Simulation summary

Crystal, System, Theory, Remark, "Base-10 logarithm of the per-site net rate in s⁻¹ at 150 °C, assuming no competing reactions", "Base-10 logarithm of the per-site net rate in s⁻¹ at 250 °C, assuming no competing reactions", "Base-10 logarithm of the per-site net rate in s⁻¹ at 350 °C, assuming no competing reactions"
clean (100)-oriented TiN surface, "reaction RuCpEt(CO)2 → Ru(C5H5)Et(CO)* + CO* (RuCpEt(CO)2 = dicarbonyl(cyclopentadienyl)(ethyl)ruthenium) at a full inhibitor layer of acetic acid (bound by AcOH → C2H3O2* + ½ H2; 5.6 per nm²), less one molecule per cell,, 1.78 nm² periodic slab, gas held at 10 Pa", transition-state theory on optB88-vdW//r²SCAN+rVV10, "not checked against measurements; the product can fall back, so it assumes a further step that takes 1 s; with estimated vibrations", -21.9, -19.9, -19.3